Compound; Space group; Theory; Energy of mixing from TaWN2 and TaWC2 in the Pmm2 structure [meV/atom]
Ta₂W₂C₃N; Fmm2; WC; -129.8